DFT results

With HSE06-D3//r2SCAN+rVV10, we obtain for SiH3(NiPr2) adsorbed on amorphous Al2O3 with 7.2 F per nm² (coverage 0.90 per nm², intact) (remark: not checked against measurements; one small patch, and a learned potential made the glass; the surface is metastable, as it has a lower form; a bond of the surface opens) an E_slab+ads − E_slab − E_ads,free of -1.30 eV.
Calculations on iPrOH adsorbed on bare Ta(110) (coverage 0.81 per nm², intact) with r2SCAN+rVV10 (remark: this method missed its lab check; at best metastable, as a reacted form is lower in r2SCAN+rVV10) yield an E_slab+ads − E_slab − E_ads,free of -1.35 eV.
With r2SCAN+rVV10, we obtain for NbCl5/Si(100)-(2×1) with OH and H on opposite ends of each dimer and every OH on the same side of the row (coverage 0.85 per nm², intact) (remark: not checked against measurements) an E_slab+ads − E_slab − E_ads,free of -1.40 eV.
Calculations on CO2 on β-Si3N4(0001) with 6.0 F and 6.0 NH per nm² (coverage 0.67 per nm², intact) with r2SCAN+rVV10 (remark: not checked against measurements) yield an E_slab+ads − E_slab − E_ads,free of -0.27 eV.
Calculations on atomic S adsorbed on α-cristobalite SiO2(101) with 2.4 OSiMe3 and 2.4 OH per nm² (coverage 0.61 per nm²) with rev-vdW-DF2//r2SCAN+rVV10 (remark: not checked against measurements; distant slab atoms move, so it may depend on the cell's size; one of several forms of this termination; at best metastable, as a reacted form is lower in r2SCAN+rVV10) yield an E_slab+ads − E_slab − E_ads,free of -0.87 eV.
With ωB97M-V//r2SCAN+rVV10, we obtain for SiH4 on mono-H-terminated Ge(100)-(2×1), both dimer atoms carrying one H each (coverage 0.78 per nm², intact) (remark: not checked against measurements) an E_slab+ads − E_slab − E_ads,free of -0.28 eV.
With r2SCAN+rVV10//rev-vdW-DF2, we obtain for Mo(C6H6)2 adsorbed on Mo(110) (remark: the same calculation in rev-vdW-DF2 missed its lab check) a chemisorption or physisorption energy (negative if bound) of -2.28 eV and a ΔEf (vs. Mo(s), CH4(g), H2(g)) of 13.74 eV.
Calculations on SiH3(NMe2) adsorbed on Ru(0001), with a full layer of H in fcc hollows (coverage 0.99 per nm², intact) with vdW-DF2 (remark: not checked against measurements) yield an E_slab+ads − E_slab − E_ads,free of 0.68 eV.
Calculations on WOCl4(ads) on clean W(110) (coverage 0.88 per nm², intact) with r2SCAN+rVV10 (remark: this method missed its lab check; partly dissociated, with a bond stretched by over 18%; at best metastable, as a reacted form is lower in r2SCAN+rVV10) yield an E_slab+ads − E_slab − E_ads,free of -5.27 eV.
With RPBE//rev-vdW-DF2, we obtain for Al(CH3)3 adsorbed on Al-terminated θ-CuAl2(001) (remark: the same calculation in rev-vdW-DF2 missed its lab check) a chemisorption or physisorption energy (negative if bound) of -0.21 eV and a ΔEf (vs. Al(s), CH4(g), H2(g)) of 1.90 eV.
Calculations on hexafluoroacetylacetone (enol) adsorbed on bare RuO2(110) (coverage 0.85 per nm², intact) with rev-vdW-DF2 (remark: the same calculation in r2SCAN+rVV10 missed its lab check; at best metastable, as a reacted form is lower in r2SCAN+rVV10) yield an E_slab+ads − E_slab − E_ads,free of -1.97 eV.
With HSE06-D3//r2SCAN+rVV10, we obtain for HCOOH adsorbed on hydroxylated anatase TiO2(001), with 4.7 terminal OH per nm² (coverage 0.78 per nm², intact) (remark: not checked against measurements; the real surface's reconstruction is left out) an E_slab+ads − E_slab − E_ads,free of -0.89 eV.
Calculations on AlH3(N(CH3)3) adsorbed on Al-terminated Al3Ta(110) with r2SCAN+rVV10//rev-vdW-DF2 (remark: the same calculation in rev-vdW-DF2 missed its lab check) yield a chemisorption or physisorption energy (negative if bound) of -1.83 eV and an energy of formation from Al(s), CH4(g), NH3(g) and H2(g) of 1.10 eV.
With r2SCAN+rVV10, we obtain for HBr adsorbate on non-crystalline HfO2 with an areal density of 6.7 OH groups per nm² (coverage 0.84 per nm², intact) (remark: not checked against measurements; one small patch, and a learned potential made the glass; at best metastable, as a reacted form is lower in r2SCAN+rVV10) an E_slab+ads − E_slab − E_ads,free of -0.44 eV.
With r2SCAN+rVV10, we obtain for atomic Cl adsorbed on bare Si0.5Ge0.5(100), with buckled dimers (p(2×2)) (coverage 0.82 per nm²) (remark: this method missed its lab check; one random arrangement of the alloy) an E_slab+ads − E_slab − E_ads,free of -3.89 eV and an adsorption energy using one-half the total energy of free Cl2 as the zero of -2.59 eV.
Calculations on AlMe2(OiPr) adsorbed on bare MgO(100) (coverage 0.71 per nm², intact) with rev-vdW-DF2//r2SCAN+rVV10 (remark: not checked against measurements; counts from the monomer, though the vapour can be largely dimers) yield an E_slab+ads − E_slab − E_ads,free of -2.25 eV.
Calculations on benzene adsorbed on TiN(111), with a full layer of O in the places of the next N, and H on one O in three (coverage 1.08 per nm², intact) with vdW-DF2 (remark: not checked against measurements; an idealized termination) yield an E_slab+ads − E_slab − E_ads,free of -0.46 eV.
Calculations on NF3(ads) on clean Ti(0001) (coverage 0.84 per nm², intact) with rev-vdW-DF2 (remark: the same calculation in r2SCAN+rVV10 missed its lab check; the program warned about an electronic state; at best metastable, as a reacted form is lower in r2SCAN+rVV10) yield an E_slab+ads − E_slab − E_ads,free of -0.35 eV.
With r2SCAN+rVV10, we obtain for Mo(NMe2)4 adsorbed on bare monoclinic WO3(001) (coverage 0.92 per nm², intact) (remark: not checked against measurements; the gap nearly closes, so it's sensitive to the cell and method) an E_slab+ads − E_slab − E_ads,free of -3.22 eV.
Calculations on H2 on the Al-precovered (13.8 atoms nm⁻²), Al/Sc-terminated Al3Sc(111) surface (1.16 nm² cell) with optB88-vdW//rev-vdW-DF2 (remark: the same calculation in rev-vdW-DF2 missed its lab check on clean surfaces) yield a chemisorption or physisorption energy (negative if bound) of -0.05 eV.
Calculations on OH adsorbed on fluorinated monoclinic ZrO2(-111), with 18.0 F per nm² (coverage 0.75 per nm², intact) with RPBE-D3//r2SCAN+rVV10 (remark: not checked against measurements; the surface is metastable, as it has a lower form) yield an E_slab+ads − E_slab − E_ads,free of -0.45 eV.
With RPBE//rev-vdW-DF2, we obtain for adsorbed SiHI3 on Cu(111) (remark: the same calculation in rev-vdW-DF2 missed its lab check; some starts fell apart, so it may be short-lived) a chemisorption or physisorption energy (negative if bound) of 0.67 eV and an E_form (ref. HI(g), SiH4(g), H2(g)) of -1.13 eV.
With vdW-DF2, we obtain for atomic N adsorbed on bare Pt(111) (coverage 0.94 per nm²) (remark: the same calculation in r2SCAN+rVV10 missed its lab check) an E_slab+ads − E_slab − E_ads,free of -4.57 eV and an adsorption energy using one-half the total energy of free N2 as the zero of 0.55 eV.
With rev-vdW-DF2, we obtain for adsorption structure of MoO2Cl2 on bare, non-hydroxylated β-Mo2N(001) (coverage 0.69 per nm², intact) (remark: the same calculation in r2SCAN+rVV10 missed its lab check; the surface is metastable, as it has a lower form) an E_slab+ads − E_slab − E_ads,free of -5.19 eV.
With RPBE//rev-vdW-DF2, we obtain for an Al(CH3)3 adsorbate on Al-terminated RuAl(100) bearing 22.3 Ru atoms nm⁻² (1.07 nm² cell) (remark: the same calculation in rev-vdW-DF2 missed its lab check on clean surfaces; the program warned about an electronic state; an adsorbed state may be short-lived; it may split as it lands; the layer is metastable) a chemisorption or physisorption energy (negative if bound) of -2.07 eV and an adsorption energy difference from the bare surface (positive if weaker) of -1.52 eV.
Calculations on AlF2I adsorbed on Al-terminated Al3Ti(110) with r2SCAN+rVV10//rev-vdW-DF2 (remark: the same calculation in rev-vdW-DF2 missed its lab check) yield a chemisorption or physisorption energy (negative if bound) of -2.50 eV and an energy of formation from Al(s), HF(g), HI(g) and H2(g) of -5.98 eV.
With r2SCAN+rVV10, we obtain for Al(NMe2)3 adsorbed on bare C54-TiSi2(001) (coverage 0.64 per nm², intact) (remark: not checked against measurements; the thin slab distorts; counts from the monomer, though the vapour can be largely dimers; the surface is metastable, as it has a lower form) an E_slab+ads − E_slab − E_ads,free of -3.09 eV.
Calculations on CoCp(CO)2 adsorbed on Si-terminated CoSi2(111) precovered with 1.3 Co(Cp) per nm² (1.49 nm² cell) with optB88-vdW//rev-vdW-DF2 (remark: the same calculation in rev-vdW-DF2 missed its lab check on clean surfaces; an adsorbed state may be short-lived) yield a chemisorption or physisorption energy (negative if bound) of -1.31 eV and an adsorption energy difference from the bare surface (positive if weaker) of 0.02 eV.